Calculated properties

At the r2SCAN level, YAlSi2O7 (C2) (remark: doubtful) shows a hole mass (harmonic mean over directions) of 2.522 m_e. At the r2SCAN level, CsMgF3 (Pm-3m) shows a hole mass (harmonic mean over directions) of 1.342 m_e. According to PBE, ordered Sn0.2Si0.8 (Cm) (under biaxial strain of +0.5% in the (010) plane) (remark: doubtful: the gap is so narrow that the bands may be inverted) has a hole mass (harmonic mean over directions) of 0.181 m_e. At the PBE level, Zr2SbAs3S12 (Pm) (remark: doubtful) shows a hole mass (harmonic mean over directions) of 1.029 m_e.